Calculated properties

[DFT-PBE] rhombohedral LaAu3Al7 (space group R-3c): heat of formation = -0.54 eV per atom
[DFT-PBEsol] cubic titanium ditelluride (space group Fd-3m): heat of formation = -0.66 eV per atom; vs observed: TiTe2 (P-3m1): formation enthalpy = -50.9 kcal/mol
[DFT-PBE] tetragonal In6AlP7 (space group I-4m2) (remark: doubtful: it includes the strain energy of another functional's geometry): heat of formation = -0.27 eV per atom
[DFT-PBE] TbNiAl4 (space group Cmcm): heat of formation = -0.55 eV per atom
[MS2] PbSb2O6 (space group R-3m) (remark: doubtful: it includes the strain energy of another functional's geometry): heat of formation = -1.43 eV per atom
[SevenNet-l3i5 (machine-learned potential)] rhombohedral MgCdInGa3O8 (space group R3m): heat of formation = -1.80 eV per atom
[DFT-PBE] orthorhombic CrPtSi (space group Pnma): heat of formation = -0.46 eV per atom
[PET-OMAD-S (machine-learned potential)] monoclinic Na6ZnGe2 (space group C2/m): heat of formation = -0.09 eV per atom